Heusler Rh2CuSn by HSE06 (remark: not checked against measurements) -> G/A (ballistic) across (001) 0.597 ×10¹⁵ S/m², G/A (ballistic) across (110) 0.556 ×10¹⁵ S/m², G/A (ballistic) across (111) 0.573 ×10¹⁵ S/m², average Sharvin conductance per unit area over all plane orientations 0.574 ×10¹⁵ S/m²
PdGa5 (I4/mcm), r2SCAN structure by HSE06 -> G/A (ballistic) across (001) 0.541 ×10¹⁵ S/m², G/A (ballistic) across (100) 0.284 ×10¹⁵ S/m², G/A (ballistic) across (110) 0.275 ×10¹⁵ S/m², G/A (ballistic) across (101) 0.397 ×10¹⁵ S/m², G/A (ballistic) across (111) 0.362 ×10¹⁵ S/m²
LuRu2Si2 (I4/mmm), r2SCAN structure by HSE06 -> G/A (ballistic) across (001) 0.652 ×10¹⁵ S/m², G/A (ballistic) across (100) 0.504 ×10¹⁵ S/m², G/A (ballistic) across (110) 0.472 ×10¹⁵ S/m², G/A (ballistic) across (101) 0.535 ×10¹⁵ S/m², G/A (ballistic) across (111) 0.481 ×10¹⁵ S/m²
Zr4Al3 (P6/mmm), r2SCAN structure by LAK -> G/A (ballistic) across (0001) 0.470 ×10¹⁵ S/m², G/A (ballistic) across (10-10) 0.307 ×10¹⁵ S/m², G/A (ballistic) across (11-20) 0.305 ×10¹⁵ S/m², G/A (ballistic) across (10-11) 0.448 ×10¹⁵ S/m²
Ni3B (Pnma), r2SCAN structure, axes c < a < b by HSE06 -> G/A (ballistic) across (001) 0.741 ×10¹⁵ S/m², G/A (ballistic) across (100) 0.563 ×10¹⁵ S/m², G/A (ballistic) across (010) 0.801 ×10¹⁵ S/m², G/A (ballistic) across (110) 0.671 ×10¹⁵ S/m², G/A (ballistic) across (101) 0.685 ×10¹⁵ S/m², G/A (ballistic) across (011) 0.782 ×10¹⁵ S/m²
SrRu4Sb12 (Im-3), r2SCAN structure by r2SCAN -> G/A (ballistic) across (001) 0.135 ×10¹⁵ S/m², G/A (ballistic) across (110) 0.140 ×10¹⁵ S/m², G/A (ballistic) across (111) 0.143 ×10¹⁵ S/m²
TiNi2Cu (Pmmn), with the a axis shorter than b by TASK (remark: not checked against measurements) -> G/A (ballistic) across (001) 0.438 ×10¹⁵ S/m², G/A (ballistic) across (100) 0.774 ×10¹⁵ S/m², G/A (ballistic) across (010) 0.739 ×10¹⁵ S/m², G/A (ballistic) across (110) 0.709 ×10¹⁵ S/m², G/A (ballistic) across (101) 0.626 ×10¹⁵ S/m², G/A (ballistic) across (011) 0.558 ×10¹⁵ S/m²
La3Cu4P4O2 (I4/mmm), r2SCAN structure by HSE06 -> G/A (ballistic) across (001) 0.0545 ×10¹⁵ S/m², G/A (ballistic) across (100) 0.268 ×10¹⁵ S/m², G/A (ballistic) across (110) 0.229 ×10¹⁵ S/m², G/A (ballistic) across (101) 0.266 ×10¹⁵ S/m², G/A (ballistic) across (111) 0.229 ×10¹⁵ S/m²
Pd5HgP (P4/mmm), r2SCAN structure by LAK -> G/A (ballistic) across (001) 0.542 ×10¹⁵ S/m², G/A (ballistic) across (100) 0.496 ×10¹⁵ S/m², G/A (ballistic) across (110) 0.539 ×10¹⁵ S/m², G/A (ballistic) across (101) 0.528 ×10¹⁵ S/m², G/A (ballistic) across (111) 0.540 ×10¹⁵ S/m²
LuTl3 (Pm-3m), r2SCAN structure by PBEsol -> G/A (ballistic) across (001) 0.697 ×10¹⁵ S/m², G/A (ballistic) across (110) 0.712 ×10¹⁵ S/m², G/A (ballistic) across (111) 0.698 ×10¹⁵ S/m²
CaPt2Ge2 (P4/nmm), r2SCAN structure by r2SCAN + SOC -> G/A (ballistic) across (001) 0.152 ×10¹⁵ S/m², G/A (ballistic) across (100) 0.625 ×10¹⁵ S/m², G/A (ballistic) across (110) 0.637 ×10¹⁵ S/m², G/A (ballistic) across (101) 0.581 ×10¹⁵ S/m², G/A (ballistic) across (111) 0.612 ×10¹⁵ S/m²
Ca2AgSi3 (Fmmm), r2SCAN structure, axes a < b < c by r2SCAN + SOC -> G/A (ballistic) across (111) 0.114 ×10¹⁵ S/m²
Zr3Al (Pm-3m) by PBEsol (remark: not checked against measurements) -> G/A (ballistic) across (001) 0.525 ×10¹⁵ S/m², G/A (ballistic) across (110) 0.525 ×10¹⁵ S/m², G/A (ballistic) across (111) 0.505 ×10¹⁵ S/m², average Sharvin conductance per unit area over all plane orientations 0.523 ×10¹⁵ S/m²
CuAuSn (I4/mmm), r2SCAN structure by HSE06 -> G/A (ballistic) across (001) 0.527 ×10¹⁵ S/m², G/A (ballistic) across (100) 0.771 ×10¹⁵ S/m², G/A (ballistic) across (110) 0.745 ×10¹⁵ S/m², G/A (ballistic) across (101) 0.771 ×10¹⁵ S/m², G/A (ballistic) across (111) 0.747 ×10¹⁵ S/m²
CuAu3 (Pm-3m), r2SCAN structure by PBEsol -> G/A (ballistic) across (001) 0.682 ×10¹⁵ S/m², G/A (ballistic) across (110) 0.715 ×10¹⁵ S/m², G/A (ballistic) across (111) 0.696 ×10¹⁵ S/m²
MoP (P-6m2) by PBEsol (remark: not checked against measurements) -> G/A (ballistic) across (0001) 0.761 ×10¹⁵ S/m², G/A (ballistic) across (10-10) 0.619 ×10¹⁵ S/m², G/A (ballistic) across (11-20) 0.627 ×10¹⁵ S/m², G/A (ballistic) across (10-11) 0.707 ×10¹⁵ S/m², average Sharvin conductance per unit area over all plane orientations 0.683 ×10¹⁵ S/m²
NaHg2 (P6/mmm), r2SCAN structure by LAK (remark: the lattice has imaginary phonons at 295 K in one or more functionals) -> G/A (ballistic) across (0001) 0.651 ×10¹⁵ S/m², G/A (ballistic) across (10-10) 0.513 ×10¹⁵ S/m², G/A (ballistic) across (11-20) 0.512 ×10¹⁵ S/m², G/A (ballistic) across (10-11) 0.583 ×10¹⁵ S/m²
MnP-type NiSi (Pnma) by PBEsol (remark: not checked against measurements) -> G/A (ballistic) across (001) 0.508 ×10¹⁵ S/m², G/A (ballistic) across (100) 0.631 ×10¹⁵ S/m², G/A (ballistic) across (010) 0.570 ×10¹⁵ S/m², G/A (ballistic) across (110) 0.607 ×10¹⁵ S/m², G/A (ballistic) across (101) 0.622 ×10¹⁵ S/m², G/A (ballistic) across (011) 0.565 ×10¹⁵ S/m²
ScNiSn (Pnma), r2SCAN structure, axes b < a < c by HSE06 -> G/A (ballistic) across (001) 0.324 ×10¹⁵ S/m², G/A (ballistic) across (100) 0.431 ×10¹⁵ S/m², G/A (ballistic) across (010) 0.500 ×10¹⁵ S/m², G/A (ballistic) across (110) 0.478 ×10¹⁵ S/m², G/A (ballistic) across (101) 0.398 ×10¹⁵ S/m², G/A (ballistic) across (011) 0.464 ×10¹⁵ S/m²
LaMg2Cu9 (P63/mmc), r2SCAN structure by HSE06 -> G/A (ballistic) across (0001) 0.409 ×10¹⁵ S/m², G/A (ballistic) across (10-10) 0.351 ×10¹⁵ S/m², G/A (ballistic) across (11-20) 0.357 ×10¹⁵ S/m², G/A (ballistic) across (10-11) 0.364 ×10¹⁵ S/m²
ZrCo3B2 (P6/mmm), r2SCAN structure by r2SCAN + SOC (remark: the lattice has imaginary phonons at 295 K in one or more functionals) -> G/A (ballistic) across (0001) 1.12 ×10¹⁵ S/m², G/A (ballistic) across (10-10) 0.411 ×10¹⁵ S/m², G/A (ballistic) across (11-20) 0.405 ×10¹⁵ S/m², G/A (ballistic) across (10-11) 0.959 ×10¹⁵ S/m²
B2 AuCd (Pm-3m) by LAK (remark: not checked against measurements; the lattice has imaginary phonons at 295 K in one or more functionals) -> G/A (ballistic) across (001) 0.808 ×10¹⁵ S/m², G/A (ballistic) across (110) 0.793 ×10¹⁵ S/m², G/A (ballistic) across (111) 0.824 ×10¹⁵ S/m², average Sharvin conductance per unit area over all plane orientations 0.803 ×10¹⁵ S/m²
Ni2SnP (Pnma), r2SCAN structure, axes b < c < a by r2SCAN + SOC -> G/A (ballistic) across (001) 0.335 ×10¹⁵ S/m², G/A (ballistic) across (100) 0.373 ×10¹⁵ S/m², G/A (ballistic) across (010) 0.609 ×10¹⁵ S/m², G/A (ballistic) across (110) 0.617 ×10¹⁵ S/m², G/A (ballistic) across (101) 0.348 ×10¹⁵ S/m², G/A (ballistic) across (011) 0.565 ×10¹⁵ S/m²
Ga (Cmcm) by PBEsol (remark: not checked against measurements; the lattice has imaginary phonons at 295 K in one or more functionals) -> G/A (ballistic) across (001) 1.26 ×10¹⁵ S/m², G/A (ballistic) across (100) 0.974 ×10¹⁵ S/m², G/A (ballistic) across (010) 1.02 ×10¹⁵ S/m², G/A (ballistic) across (110) 0.990 ×10¹⁵ S/m², G/A (ballistic) across (101) 1.15 ×10¹⁵ S/m², G/A (ballistic) across (011) 1.20 ×10¹⁵ S/m²